First-principles data

We ran rev-vdW-DF2 on RhCl(PF3)2* → Rh(PF3)2* + Cl* on Rh(111) precovered with 15.9 Zn/nm² (1.57 nm² surface supercell) and found that its Rh-Cl distance in the transition state (breaking bond) is 3.28 Å, its magnitude of the transition state's imaginary frequency (rigid slab) is 28 cm-1, its net Bader charge on the adsorbate in the transition state is -1.04 e and its zero-point correction to the forward barrier is -0.01 eV.
We ran rev-vdW-DF2 on Cl loss from adsorbed RhCl3 to give RhCl2* and Cl* on the Al/Rh termination of RhAl(110) after preadsorption of 11.9 H atoms nm⁻² (1.01 nm² surface supercell) and found that its Rh-Cl distance in the transition state (breaking bond) is 2.83 Å, its magnitude of the transition state's imaginary frequency (rigid slab) is 80 cm-1, its net Bader charge on the adsorbate in the transition state is -2.12 e and its zero-point correction to the forward barrier is -0.02 eV.